DFT (LDA) run on orthorhombic TiPtSi [Pnma] finished: volume = 14.3 Å³/atom
DFT-r2SCAN run on W7Ta [P-4m2] finished: volume = 16.4 Å³/atom